BaCo2Ga5 (space group Immm), (010) surface, 10.3 Å film | PBEsol (remark: doubtful) | density of states within about 0.2 eV of the Fermi energy: 0.518 states/eV per atom
Fe5Ni, (010) film, about 15 Å thick ({110} on the underlying cubic axes) | PBEsol (remark: not the ground state; doubtful) | density of states within about 0.2 eV of the Fermi energy: 1.509 states/eV per atom | spin polarisation in the vicinity of the Fermi level: -9.76 % | largest atomic spin magnetic moment: 2.783 Bohr magnetons
monoclinic Ru2V5 (space group C2/m), (001) face, 13.1 Å thin film | BLYP | density of states within about 0.2 eV of the Fermi energy: 0.914 states/eV per atom
hexagonal Al3Ti4 (space group P6_3/m), (0001) face, 11.2 Å thin film | SG4 | density of states within about 0.2 eV of the Fermi energy: 1.028 states/eV per atom
Ni2Mn, (001)-oriented film, roughly 11 Å in thickness, a {100} face of the cubic parent, outermost manganese substituted with iron | BEEF-vdW | density of states within about 0.2 eV of the Fermi energy: 0.769 states/eV per atom | spin polarisation in the vicinity of the Fermi level: -29.23 % | largest atomic spin magnetic moment: 3.294 Bohr magnetons
V3Mo (space group Fm-3m), (110) surface, 6.4 Å film | WC | density of states within about 0.2 eV of the Fermi energy: 1.424 states/eV per atom
orthorhombic SnAu3Mg2Sr3 (space group Amm2), (010) face, 20.2 Å thin film | WC | density of states within about 0.2 eV of the Fermi energy: 0.603 states/eV per atom
tetragonal Ga4La9 (space group I4/m), (101) face, 9.3 Å thin film | r2SCAN | density of states within about 0.2 eV of the Fermi energy: 1.085 states/eV per atom
Pt3AuSb8 (space group R-3), (0001) surface, 3.8 Å film | PBEsol (remark: doubtful) | density of states within about 0.2 eV of the Fermi energy: 0.453 states/eV per atom
tetragonal BiUTe (space group P4/nmm), (100) face, 8.7 Å thin film | HSE06 | density of states within about 0.2 eV of the Fermi energy: 0.322 states/eV per atom | spin polarisation in the vicinity of the Fermi level: 28.23 % | largest atomic spin magnetic moment: 2.641 Bohr magnetons
Hf2ZnC (space group P63/mmc), (10-10) surface, 8.4 Å film | LDA | density of states within about 0.2 eV of the Fermi energy: 0.683 states/eV per atom
Fe5Al4Si (space group P4/mmm) | vdW-DF2 | density of states within about 0.2 eV of the Fermi energy: 1.044 states/eV per atom | spin polarisation in the vicinity of the Fermi level: -46.76 % | largest atomic spin magnetic moment: 0.655 Bohr magnetons